[DFT-LDA] C50H56F4N4S2 (space group P-1) (remark: doubtful): hole effective mass m_h* harmonically averaged over directions = 4.246 mₑ
[r2SCAN+D3(BJ)] C16H6S6 (space group C2/c, #15), at 1.5 GPa: hole effective mass m_h* harmonically averaged over directions = 1.062 mₑ
[r2SCAN meta-GGA] In2HfBr2I4 (space group C2/m, #12): hole effective mass m_h* harmonically averaged over directions = 0.748 mₑ
[r2SCAN meta-GGA] SbGaO3 (space group Pnma, #62), lattice parameters set to SbInO3 values (remark: doubtful): hole effective mass m_h* harmonically averaged over directions = 1.652 mₑ
[r2SCAN meta-GGA] Pb3O4 (space group Pbam, #55), at 6 GPa: hole effective mass m_h* harmonically averaged over directions = 0.344 mₑ
[MGGAC] K2Se5 (space group C2/m, #12): hole effective mass m_h* harmonically averaged over directions = 0.569 mₑ
[PBEsol+D3(BJ)] NaAs3O4I2 (space group Amm2): hole effective mass m_h* harmonically averaged over directions = 0.552 mₑ
[r2SCAN+D3(BJ)] CO2 (space group Pnma, #62), at 0.5 GPa: hole effective mass m_h* harmonically averaged over directions = 3.466 mₑ
[PBEsol+D3(BJ)] SrCaS4 (space group C2/m, #12): hole effective mass m_h* harmonically averaged over directions = 0.532 mₑ
[r2SCAN+D3(BJ)] C3H5NSe2 (space group P-1, #2), lattice parameters set to C3H5NS2 values: hole effective mass m_h* harmonically averaged over directions = 0.860 mₑ
[r2SCAN meta-GGA] TiGeO4 (space group I-4, #82), +1.5% (001) biaxial strain (remark: doubtful): hole effective mass m_h* harmonically averaged over directions = 3.239 mₑ
[AK13] GaAl4As2Sb3 (space group I-4m2, #119), under biaxial strain of -1.5% in the (001) plane, other dimensions fixed: hole effective mass m_h* harmonically averaged over directions = 0.269 mₑ
[HSE06+D3(BJ)] C7H3ClN2O2 (space group P-1), at 3 GPa (remark: doubtful): hole effective mass m_h* harmonically averaged over directions = 2.740 mₑ
[r2SCAN+D3(BJ)+SOC] C28H10F8Se4 (space group P21/c), on the lattice of C28H10F8S4 (remark: doubtful): hole effective mass m_h* harmonically averaged over directions = 1.679 mₑ
[r2SCAN meta-GGA] Ga4Al3P2As5 (space group Imm2, #44): hole effective mass m_h* harmonically averaged over directions = 0.218 mₑ
[HSE06+D3(BJ)] C4H3BrN2 (space group P21/c, #14), at 1 GPa (remark: doubtful): hole effective mass m_h* harmonically averaged over directions = 2.694 mₑ
[MS-PBEl] CsRbAs2O5 (space group P1, #1) (remark: doubtful): hole effective mass m_h* harmonically averaged over directions = 4.059 mₑ
[DFT-LDA] InSiGe2C3N (space group Pm): hole effective mass m_h* harmonically averaged over directions = 0.551 mₑ
[r2SCAN meta-GGA] Ba4PBiS (space group I4mm, #107): hole effective mass m_h* harmonically averaged over directions = 0.712 mₑ
[r2SCAN meta-GGA] Mg2ZnHgSSe3 (space group Pm, #6): hole effective mass m_h* harmonically averaged over directions = 0.340 mₑ
[optPBE-vdW] Mg2Ga2S2Se3 (space group P-3m1): hole effective mass m_h* harmonically averaged over directions = 0.502 mₑ, modulus of rigidity (Hill average) = 17.28 GPa, Young's modulus (Voigt–Reuss–Hill average) = 44.33 GPa, C11 = 91.80 GPa, C12 = 31.38 GPa
[GGA-PBEsol] MgPb2Hg2Te5 (space group Imm2, #44) (remark: doubtful): hole effective mass m_h* harmonically averaged over directions = 0.534 mₑ
[GGA-PBEsol] CuAgCrO4 (space group I-4, #82): hole effective mass m_h* harmonically averaged over directions = 1.046 mₑ
[r2SCAN+D3(BJ)] CdSn3O4 (space group I4mm, #107): hole effective mass m_h* harmonically averaged over directions = 0.661 mₑ
[GGA-PBEsol] BaHfSb2O8 (space group C2/m), -1.5% biaxial strain in the (001) plane (remark: doubtful): hole effective mass m_h* harmonically averaged over directions = 2.875 mₑ
[mTASK] PbAg2GeO4 (space group I222, #23), at 12 GPa: hole effective mass m_h* harmonically averaged over directions = 0.845 mₑ
[r2SCAN meta-GGA] Pb2Nb2O7 (space group C2/m): hole effective mass m_h* harmonically averaged over directions = 0.727 mₑ
[GGA-PBEsol] CsBiSSe (space group R3m, #160), under biaxial strain of +1.6% in the (0001) plane, other dimensions fixed: hole effective mass m_h* harmonically averaged over directions = 0.778 mₑ, strain energy = 4.033 meV per atom, mean in-plane normal stress in the tension-positive convention = 1.250 GPa
[r2SCAN+D3(BJ)] S (space group P21/c, #14), uniaxial strain ∥ [001]: -3.6%, transverse dimensions constant: hole effective mass m_h* harmonically averaged over directions = 1.163 mₑ, strain energy = 2.245 meV per atom, stress along the uniaxial loading direction (positive for tension) = -0.700 GPa
[LAK] SeO3 (space group P-421c, #114), at 6 GPa (remark: doubtful): hole effective mass m_h* harmonically averaged over directions = 4.772 mₑ
[r2SCAN+rVV10] CI3F (space group Pnma, #62) (remark: doubtful): hole effective mass m_h* harmonically averaged over directions = 1.107 mₑ
[rev-vdW-DF2] W4TeS7 (space group R3m, #160): hole effective mass m_h* harmonically averaged over directions = 0.834 mₑ